NaLiMn2O4 (P2, no. 3) (uniaxially strained by -3% along [001], zero transverse strain) was studied in GGA-PBEsol, where its mean NN distance equals 1.962 angstrom, its shortest center-to-vertex distance in the O coordination polyhedron equals 1.866 angstrom and its maximum distance from O to its first-shell neighbors equals 2.340 angstrom. Within GGA-PBE, MgCd2ZnSe4 (I-4, no. 82) (+2.4% biaxial strain in (001), no Poisson relaxation) is found to have a mean NN distance of 2.595 angstrom, a shortest center-to-vertex distance in the Mg coordination polyhedron of 2.634 angstrom and a maximum distance from Mg to its first-shell neighbors of 2.634 angstrom. Ba2PbAs2 (Cmc21) (on the lattice of Ba2CdAs2) was studied in GGA-PBEsol, where its mean NN distance equals 2.954 angstrom and its mean bond length between the Pb site and its 4 nearest neighbours equals 2.891 angstrom. A two-dimensional (2D) nanosheet of PtSSe was studied in r²SCAN, where its mean NN distance equals 2.441 angstrom, its height difference Δz between the highest and lowest atoms equals 2.562 angstrom, its cell parameter a equals 3.620 angstrom and its mean bond length between the Pt site and its 6 nearest neighbours equals 2.452 angstrom. Within GGA-PBEsol, a sheet of Au2AlGaSe2Te2 is found to have a mean NN distance of 2.529 angstrom, a height difference Δz between the highest and lowest atoms of 5.296 angstrom, a cell parameter a of 3.853 angstrom, a unit-cell parameter b of 6.834 angstrom and a mean bond length between the Au site and its 4 nearest neighbours of 2.663 angstrom. Within GGA-PBEsol, a two-dimensional (2D) nanosheet of Mo3S5Te (biaxial in-plane strain ε = +2%) is found to have a mean NN distance of 2.438 angstrom, a height difference Δz between the highest and lowest atoms of 3.449 angstrom, a shortest center-to-vertex distance in the Te coordination polyhedron of 2.708 angstrom and a maximum distance from Te to its first-shell neighbors of 2.708 angstrom. Within PBE+D3(BJ), Bi2S3 (R-3m) (on the lattice of Bi2Se3) is found to have a mean NN distance of 2.814 angstrom and an average distance from the S site to the atoms in its nearest-neighbour shell of 2.889 angstrom. Al2Se2ClBr (Pmm2, no. 25) (+2.4% biaxial strain in (001), no Poisson relaxation) was studied in PBE+D3(BJ), where its mean NN distance equals 2.481 angstrom, its shortest center-to-vertex distance in the Al coordination polyhedron equals 2.413 angstrom and its maximum distance from Al to its first-shell neighbors equals 2.654 angstrom. Within GGA-PBEsol, a two-dimensional (2D) nanosheet of ordered In0.5Ga0.5Se (biaxial in-plane strain ε = +3%) is found to have a mean NN distance of 2.535 angstrom, a height difference Δz between the highest and lowest atoms of 5.156 angstrom, a shortest center-to-vertex distance in the Ga coordination polyhedron of 2.476 angstrom and a maximum distance from Ga to its first-shell neighbors of 2.522 angstrom. Within GGA-PBE, Sn2PbSi (R3m) (on the lattice of Sn2GeSi) is found to have a mean NN distance of 2.613 angstrom and a mean bond length between the Pb site and its 4 nearest neighbours of 2.698 angstrom. Within GGA-PBEsol, In3Al3N4P2 (Cm) (on the lattice of Ga3Al3N4P2) is found to have a mean NN distance of 1.979 angstrom and an average distance from the In site to the atoms in its nearest-neighbour shell of 2.202 angstrom. Within r²SCAN, HfGeO4 (P-4m2, no. 115) (using the HfTiO4 cell parameters) is found to have a mean NN distance of 1.954 angstrom and a mean bond length between the Ge site and its 4 nearest neighbours of 1.932 angstrom. Within GGA-PBEsol, ordered Ge0.375Si0.625 (Pmm2, no. 25) (+3% biaxial strain in (001), no Poisson relaxation) is found to have a mean NN distance of 2.431 angstrom, a shortest center-to-vertex distance in the Si coordination polyhedron of 2.415 angstrom and a maximum distance from Si to its first-shell neighbors of 2.453 angstrom. rhombohedral Al4C3 (uniaxially strained by +2.4% along [1-100], zero transverse strain) was studied in GGA-PBE, where its mean NN distance equals 1.983 angstrom, its shortest center-to-vertex distance in the C coordination polyhedron equals 1.932 angstrom and its maximum distance from C to its first-shell neighbors equals 2.235 angstrom. Within PBE+D3(BJ), CuScAsCl (R3m, no. 160) (using the CuAlAsCl cell parameters) is found to have a mean NN distance of 2.508 angstrom and a mean bond length between the Sc site and its 6 nearest neighbours of 2.594 angstrom. ordered FeGe1.5Si0.5 (Fmm2, no. 42) (+3% [001]/[010] shear strain) was studied in GGA-PBEsol, where its mean NN distance equals 2.458 angstrom, its shortest center-to-vertex distance in the Ge coordination polyhedron equals 2.465 angstrom and its maximum distance from Ge to its first-shell neighbors equals 3.155 angstrom. Within GGA-PBEsol, Rh5B4 (P63/mmc, no. 194) (uniaxially strained by +2% along [11-20], zero transverse strain) is found to have a mean NN distance of 2.119 angstrom, a shortest center-to-vertex distance in the Rh coordination polyhedron of 2.070 angstrom and a maximum distance from Rh to its first-shell neighbors of 2.310 angstrom. Ru2Co2Ni (R3m) (on the lattice of Fe2Co2Ni) was studied in GGA-PBEsol, where its mean NN distance equals 2.416 angstrom and its mean bond length between the Ru site and its 12 nearest neighbours equals 2.515 angstrom. HfNBr (R-3m) (on the lattice of HfNCl) was studied in PBE+D3(BJ), where its mean NN distance equals 2.344 angstrom and its mean bond length between the Br site and its 6 nearest neighbours equals 2.982 angstrom. Ga2AlN2As (P3m1, no. 156) (using the Ga2AlN2P cell parameters) was studied in GGA-PBEsol, where its mean NN distance equals 1.995 angstrom and its mean bond length between the As site and its 4 nearest neighbours equals 2.317 angstrom. Within GGA-PBE, Ba2SnTiO6 (P4/mmm, no. 123) (using the Pb2SnTiO6 cell parameters) is found to have a mean NN distance of 2.161 angstrom and a mean bond length between the Ba site and its 12 nearest neighbours of 2.864 angstrom. Within GGA-PBE, In4GaP2Sb3 (R3m, no. 160) (uniaxially strained by +2.4% along [0001], zero transverse strain) is found to have a mean NN distance of 2.677 angstrom, a shortest center-to-vertex distance in the Ga coordination polyhedron of 2.414 angstrom and a maximum distance from Ga to its first-shell neighbors of 2.414 angstrom. IrPdNi2Si2Ge2 (Pm) (+1.5% biaxial strain in the (001) plane, other dimensions held) was studied in GGA-PBEsol, where its mean NN distance equals 2.366 angstrom, its shortest center-to-vertex distance in the Si coordination polyhedron equals 2.306 angstrom and its maximum distance from Si to its first-shell neighbors equals 2.809 angstrom. Within GGA-PBEsol, SnCdS2 (P4/mmm, no. 123) (using the SnGeS2 cell parameters) is found to have a mean NN distance of 2.778 angstrom and a mean bond length between the Cd site and its 6 nearest neighbours of 2.780 angstrom.